Simulation summary

Compound; Symmetry; System; Functional; Remark; Result
GaC4N2H4Cl3; C2/c; holes; HSE06 + SOC; -; "thermopower at 900 K for a doping level of 1e+18 cm⁻³ 837 μV/K; thermopower at 900 K for a doping level of 1e+19 cm⁻³ 639 μV/K; thermopower at 900 K for a doping level of 1e+20 cm⁻³ 440 μV/K; thermopower at 900 K for a doping level of 1e+21 cm⁻³ 242 μV/K"
TlH5P2O8; C2/c; holes; HSE06 + SOC; -; "thermopower at 900 K for a doping level of 1e+18 cm⁻³ 795 μV/K; thermopower at 900 K for a doping level of 1e+19 cm⁻³ 596 μV/K; thermopower at 900 K for a doping level of 1e+20 cm⁻³ 399 μV/K; thermopower at 900 K for a doping level of 1e+21 cm⁻³ 205 μV/K"
MoNiP8; P-31c; holes; r²SCAN + SOC; The undoped crystal's own electrons and holes change the coefficient by 10 μV/K or more up to 10²¹ per cm³ at 300 K, up to 10²¹ at 600 K and up to 10²¹ at 900 K, and the second set's often at heavier doping and lower temperature too. Those values hang on the overlap, and on giving electrons and holes the same relaxation time. r2SCAN can close a real gap; "thermopower at 900 K for a doping level of 1e+18 cm⁻³ 13 μV/K; thermopower at 900 K for a doping level of 1e+19 cm⁻³ 13 μV/K; thermopower at 900 K for a doping level of 1e+20 cm⁻³ 18 μV/K"
Ge2Sb2S5; P-3m1; holes; HSE06 + SOC; -; thermopower at 900 K for a doping level of 1e+20 cm⁻³ -14 μV/K
LaCuOSe; P4/nmm; conduction electrons; HSE06 + SOC; -; "thermopower at 900 K for a doping level of 1e+18 cm⁻³ -644 μV/K; thermopower at 900 K for a doping level of 1e+19 cm⁻³ -446 μV/K; thermopower at 900 K for a doping level of 1e+20 cm⁻³ -259 μV/K; thermopower at 900 K for a doping level of 1e+21 cm⁻³ -138 μV/K"
Cs2NaInF6; Fm-3m; holes; HSE06 + SOC; The holes are so heavy that they may hop rather than move in bands, which the calculation assumes; "thermopower at 900 K for a doping level of 1e+18 cm⁻³ 960 μV/K; thermopower at 900 K for a doping level of 1e+19 cm⁻³ 761 μV/K; thermopower at 900 K for a doping level of 1e+20 cm⁻³ 563 μV/K; thermopower at 900 K for a doping level of 1e+21 cm⁻³ 365 μV/K"
Lu2Si2O7; P4_32_12; conduction electrons; r²SCAN + SOC; -; thermopower at 900 K for a doping level of 1e+21 cm⁻³ -70 μV/K
YbB6; Pm-3m; holes; HSE06 + SOC; -; "thermopower at 900 K for a doping level of 1e+18 cm⁻³ -74 μV/K; thermopower at 900 K for a doping level of 1e+19 cm⁻³ -74 μV/K; thermopower at 900 K for a doping level of 1e+20 cm⁻³ -72 μV/K; thermopower at 900 K for a doping level of 1e+21 cm⁻³ -37 μV/K"
ordered GeTe0.5S0.5; P2_1/m; conduction electrons; r²SCAN + SOC; The undoped crystal's own electrons and holes change the coefficient by 10 μV/K or more up to 10¹⁸ per cm³ at 600 K and up to 10¹⁹ at 900 K, and the second set's often at heavier doping and lower temperature too. Those values, of which some even have their sign reversed, hang on the gap, and on giving electrons and holes the same relaxation time. r2SCAN usually makes a gap too narrow. HSE06 gives these bands a gap of 0.83 eV; thermopower at 900 K for a doping level of 1e+18 cm⁻³ 39 μV/K
LaHBr2; P63/mmc; electrons; HSE06 + SOC; -; "thermopower at 900 K for a doping level of 1e+18 cm⁻³ -750 μV/K; thermopower at 900 K for a doping level of 1e+19 cm⁻³ -552 μV/K; thermopower at 900 K for a doping level of 1e+20 cm⁻³ -360 μV/K; thermopower at 900 K for a doping level of 1e+21 cm⁻³ -203 μV/K"
RbAuBr4; P2_1/c; holes; HSE06 + SOC; -; "thermopower at 900 K for a doping level of 1e+18 cm⁻³ 830 μV/K; thermopower at 900 K for a doping level of 1e+19 cm⁻³ 632 μV/K; thermopower at 900 K for a doping level of 1e+20 cm⁻³ 433 μV/K; thermopower at 900 K for a doping level of 1e+21 cm⁻³ 235 μV/K"
LaSb5O12; R-3m; holes; HSE06 + SOC; -; "thermopower at 900 K for a doping level of 1e+18 cm⁻³ 813 μV/K; thermopower at 900 K for a doping level of 1e+19 cm⁻³ 614 μV/K; thermopower at 900 K for a doping level of 1e+20 cm⁻³ 416 μV/K; thermopower at 900 K for a doping level of 1e+21 cm⁻³ 219 μV/K"
Bi4GeSe7; P-3m1; conduction electrons; r²SCAN + SOC; The undoped crystal's own electrons and holes change the coefficient by 10 μV/K or more up to 10¹⁸ per cm³ at 300 K, up to 10¹⁹ at 600 K and up to 10¹⁹ at 900 K, and the second set's often at heavier doping and lower temperature too. Those values hang on the gap, and on giving electrons and holes the same relaxation time. r2SCAN usually makes a gap too narrow. HSE06 gives these bands a gap of 0.23 eV; thermopower at 900 K for a doping level of 1e+18 cm⁻³ -49 μV/K
CaBi2O5; Cmcm; holes; HSE06 + SOC; -; "thermopower at 900 K for a doping level of 1e+18 cm⁻³ -5 μV/K; thermopower at 900 K for a doping level of 1e+19 cm⁻³ -5 μV/K; thermopower at 900 K for a doping level of 1e+20 cm⁻³ -5 μV/K; thermopower at 900 K for a doping level of 1e+21 cm⁻³ -9 μV/K"
NaNiIO6; P312; holes; HSE06 + SOC; The holes are so heavy that they may hop rather than move in bands, which the calculation assumes; "thermopower at 900 K for a doping level of 1e+18 cm⁻³ 895 μV/K; thermopower at 900 K for a doping level of 1e+19 cm⁻³ 697 μV/K; thermopower at 900 K for a doping level of 1e+20 cm⁻³ 498 μV/K; thermopower at 900 K for a doping level of 1e+21 cm⁻³ 300 μV/K"
Ba3Zr2S7; I4/mmm; holes; HSE06 + SOC; -; "thermopower at 900 K for a doping level of 1e+18 cm⁻³ 715 μV/K; thermopower at 900 K for a doping level of 1e+19 cm⁻³ 566 μV/K; thermopower at 900 K for a doping level of 1e+20 cm⁻³ 371 μV/K"
NaCuO; I4/mmm; holes; HSE06 + SOC; The holes are so heavy that they may hop rather than move in bands, which the calculation assumes; "thermopower at 900 K for a doping level of 1e+18 cm⁻³ 849 μV/K; thermopower at 900 K for a doping level of 1e+19 cm⁻³ 651 μV/K; thermopower at 900 K for a doping level of 1e+20 cm⁻³ 453 μV/K; thermopower at 900 K for a doping level of 1e+21 cm⁻³ 256 μV/K"
6H-CdI2; P3m1; holes; HSE06 + SOC; -; "thermopower at 900 K for a doping level of 1e+18 cm⁻³ 757 μV/K; thermopower at 900 K for a doping level of 1e+19 cm⁻³ 559 μV/K; thermopower at 900 K for a doping level of 1e+20 cm⁻³ 364 μV/K; thermopower at 900 K for a doping level of 1e+21 cm⁻³ 182 μV/K"
inverse perovskite Ba3GeO; Pnma; holes; r²SCAN + SOC; The undoped crystal's own electrons and holes change the coefficient by 10 μV/K or more up to 10¹⁹ per cm³ at 600 K and up to 10²⁰ at 900 K, and the second set's often at heavier doping and lower temperature too. Those values hang on the gap, and on giving electrons and holes the same relaxation time. r2SCAN usually makes a gap too narrow; thermopower at 900 K for a doping level of 1e+18 cm⁻³ 17 μV/K
Nd4Cu2O7; C2/m; holes; DFT-HSE06; -; "thermopower at 900 K for a doping level of 1e+18 cm⁻³ 788 μV/K; thermopower at 900 K for a doping level of 1e+19 cm⁻³ 589 μV/K; thermopower at 900 K for a doping level of 1e+20 cm⁻³ 390 μV/K; thermopower at 900 K for a doping level of 1e+21 cm⁻³ 186 μV/K"
Ba2TiSnO6; Fm-3m; conduction electrons; HSE06 + SOC; -; thermopower at 900 K for a doping level of 1e+21 cm⁻³ -227 μV/K
Ba5Bi2OTe; P4/mmm; conduction electrons; HSE06 + SOC; -; "thermopower at 900 K for a doping level of 1e+18 cm⁻³ -18 μV/K; thermopower at 900 K for a doping level of 1e+19 cm⁻³ -274 μV/K; thermopower at 900 K for a doping level of 1e+20 cm⁻³ -171 μV/K; thermopower at 900 K for a doping level of 1e+21 cm⁻³ -102 μV/K"
Bi2Cu2O2TeS; P4mm; holes; r²SCAN + SOC; The undoped crystal's own electrons and holes change the coefficient by 10 μV/K or more up to 10²⁰ per cm³ at 300 K, up to 10²⁰ at 600 K and up to 10²¹ at 900 K, and the second set's often at heavier doping and lower temperature too. Those values hang on the gap, and on giving electrons and holes the same relaxation time. r2SCAN usually makes a gap too narrow. HSE06 gives these bands a gap of 0.27 eV; thermopower at 900 K for a doping level of 1e+18 cm⁻³ 6 μV/K
Sr2Al6O11; Pnnm; holes; r²SCAN + SOC; The holes are so heavy that they may hop rather than move in bands, which the calculation assumes; "thermopower at 900 K for a doping level of 1e+18 cm⁻³ 739 μV/K; thermopower at 900 K for a doping level of 1e+19 cm⁻³ 541 μV/K; thermopower at 900 K for a doping level of 1e+20 cm⁻³ 342 μV/K; thermopower at 900 K for a doping level of 1e+21 cm⁻³ 140 μV/K"